First-principles data

Compound; Space group; System; Functional; Result
A15 Mo3Al; Pm-3n; Co substituting for Mo, 8.33% Co; r²SCAN+rVV10; N(E) within ~0.4 eV of EF 0.562 states/eV per atom
LiMn3Pt4Sn4; P-43m; -; r²SCAN+rVV10; "N(E) within ~0.4 eV of EF 0.494 states/eV per atom; spin polarization around the Fermi energy -14.76 %; highest spin moment of any atom 4.157 Bohr magnetons; mixing enthalpy with respect to F-43m LiPtSn and F-43m MnPtSn 2.891 meV/atom"
Ca2MgPt7P3; I-4m2; neutral Pt vacancy (site 2 of 4), 26-atom cell; HISS; N(E) within ~0.4 eV of EF 0.240 states/eV per atom
YIrSi; Pnma; Hf_{Y} defect, Hf doping level: 12.5%; DFT-PBEsol; N(E) within ~0.4 eV of EF 0.433 states/eV per atom
Nb5MoC3N3; P3m1; neutral Nb vacancy (site 1 of 5), 48-atom cell; mBEEF; N(E) within ~0.4 eV of EF 0.331 states/eV per atom
Pt2CuAl; P4/mmm; Ge_{Cu} defect, 1/8 substitution; HSEsol; N(E) within ~0.4 eV of EF 0.174 states/eV per atom
η-carbide-type Ti4Cu2O; -; Ag_{Ti} defect (6-fold site), 1/16 substitution; DFT-PBEsol; "N(E) within ~0.4 eV of EF 0.961 states/eV per atom; spin polarization around the Fermi energy -2.05 %; total spin magnetic moment of the cell 1.655 Bohr magnetons; highest spin moment of any atom 0.088 Bohr magnetons"
Zr2V3Pt; P63/mmc; neutral Pt_{Zr} defect, 36 atoms per supercell; r²SCAN+SOC; N(E) within ~0.4 eV of EF 0.949 states/eV per atom